## Na4Dy3ScTe8 in R-3m, No. 166
HSE06 results
remark: 4f levels left out
computed electronic band gap E_g with SOC included: 1.34 eV

## ordered LaSb0.5P0.5 in R-3m, No. 166
r²SCAN+rVV10 results
computed electronic band gap E_g with SOC included: 0.00 eV

## BaNi2InSn in P4/nmm
r²SCAN results
computed electronic band gap E_g with SOC included: 0.00 eV

## TaPt5Cu2 in I4/mmm
r²SCAN results
computed electronic band gap E_g with SOC included: 0.00 eV

## ZnNb6Te8 in P-3, No. 147
HSE06 results
computed electronic band gap E_g with SOC included: 0.00 eV

## Y2RhIr4Ge3 in P-4m2, No. 115
r²SCAN results
computed electronic band gap E_g with SOC included: 0.00 eV

## SrSnSb2 in I4/mcm, No. 140
r²SCAN+rVV10 results
computed electronic band gap E_g with SOC included: 0.00 eV

## VNi12Sb3 in P4/mmm
r²SCAN results
computed electronic band gap E_g with SOC included: 0.00 eV

## Sc4Pd2AuZn in R-3m
r²SCAN results
computed electronic band gap E_g with SOC included: 0.00 eV

## PtIn6Bi2 in P-62m, No. 189
r²SCAN+rVV10 results
computed electronic band gap E_g with SOC included: 0.00 eV

## Ta3V3Ir2 in R32, No. 155
r²SCAN results
computed electronic band gap E_g with SOC included: 0.00 eV

## Ca5TiSn4(BO3)10 in P-1, No. 2
r²SCAN results
computed electronic band gap E_g with SOC included: 3.63 eV

## BaPt4Ge4 in I4/m
r²SCAN results
computed electronic band gap E_g with SOC included: 0.00 eV

## CmPdBi in F-43m, No. 216
r²SCAN+rVV10 results
computed electronic band gap E_g with SOC included: 0.00 eV

## Cu2IrIn in P4/mmm, No. 123
r²SCAN results
computed electronic band gap E_g with SOC included: 0.00 eV

## Sc2ZrSn in P4/mmm
r²SCAN results
computed electronic band gap E_g with SOC included: 0.00 eV

## Y4SiTe2Se in P2/m
HSE06 results
computed electronic band gap E_g with SOC included: 0.00 eV

## La2IrPdCu in P4/nmm, No. 129
r²SCAN results
computed electronic band gap E_g with SOC included: 0.00 eV

## La2MgSnN in P4/mmm, No. 123
r²SCAN results
computed electronic band gap E_g with SOC included: 0.00 eV

## YMg2SnN in P4/mmm, No. 123
HSE06 results
computed electronic band gap E_g with SOC included: 0.00 eV

## W3CrB3 in Cmcm, No. 63
r²SCAN results
computed electronic band gap E_g with SOC included: 0.00 eV

## CaInGaSn in Pmmm, No. 47
r²SCAN results
computed electronic band gap E_g with SOC included: 0.00 eV

## Hf2VSi2 in P4/mbm, No. 127
r²SCAN results
computed electronic band gap E_g with SOC included: 0.00 eV

## Ba3Au2Zn2P4 in P-3m1, No. 164
HSE06 results
computed electronic band gap E_g with SOC included: 0.00 eV

## Ba2Pd2Sn in Fdd2, No. 43
HSE06 results
computed electronic band gap E_g with SOC included: 0.00 eV

## RuIrP in F-43m
r²SCAN results
computed electronic band gap E_g with SOC included: 0.00 eV

## Tl4Dy3YS8 in R-3m, No. 166
HSE06 results
remark: 4f levels left out
computed electronic band gap E_g with SOC included: 1.92 eV

## Ba6Pt3Sb in P21/m, No. 11
HSE06 results
computed electronic band gap E_g with SOC included: 0.00 eV

## ScCuSn in F-43m
HSE06 results
computed electronic band gap E_g with SOC included: 0.00 eV

## Ba2Cu2CoAmO7 in Pmmm, No. 47
r²SCAN+U results
computed electronic band gap E_g with SOC included: 0.00 eV

## Y4Pt3Zn in Pmm2, No. 25
r²SCAN results
computed electronic band gap E_g with SOC included: 0.00 eV

## Hf3Ir2CuAl3 in P-62m, No. 189
r²SCAN results
computed electronic band gap E_g with SOC included: 0.00 eV